Computed values

At the r²SCAN level, Sr₂CuGe (space group P2₁/m) shows a plasma frequency of 2.09 eV, a rms Fermi velocity of 3.49 ×10⁵ m/s, a resistivity times mean free path of 42.1 ×10⁻¹⁶ Ω m², a lowest plasma frequency of 1.20 eV, a highest plasma frequency of 2.92 eV and a resistivity times mean free path along best axis of 23.2 ×10⁻¹⁶ Ω m². At the r²SCAN level, Hf₂VRu₅B₂ (space group P4/mbm) shows a quadrupole coupling size (V) of 0.784 MHz, a highest NQR line (V) of 0.168 MHz and a field gradient Vzz (B) of -0.03 ×10²¹ V/m². According to r²SCAN, BaLa₂Ru (space group R3m) has a formation energy of -0.17 eV/atom. At the r²SCAN level, CaRu₂GaC (space group Cmcm) shows a plasma frequency of 3.18 eV, a rms Fermi velocity of 2.99 ×10⁵ m/s, a resistivity times mean free path of 16.0 ×10⁻¹⁶ Ω m², a lowest plasma frequency of 2.00 eV, a highest plasma frequency of 3.97 eV and a resistivity times mean free path along best axis of 10.8 ×10⁻¹⁶ Ω m². At the r²SCAN level, CaPtGa₃ (space group I4mm) shows a calculated band gap with spin-orbit coupling of 0.00 eV. At the r2SCAN+rVV10 level, YbS₂Cl₂ (space group P-1) shows a plasma frequency of 1.90 eV, a rms Fermi velocity of 1.54 ×10⁵ m/s, a resistivity times mean free path of 55.9 ×10⁻¹⁶ Ω m², a lowest plasma frequency of 0.11 eV, a highest plasma frequency of 3.29 eV and a resistivity times mean free path along best axis of 19.7 ×10⁻¹⁶ Ω m². At the HSE level, Rb₃BiPu₂Se₆ (space group C2/m) shows a calculated least direct gap of 2.67 eV. According to r2SCAN+rVV10, Ba₂TeF₂ (space group I4/mmm) has an electron mass (in the ab plane) of 0.84 m_e and an electron mass (along c) of 0.61 m_e.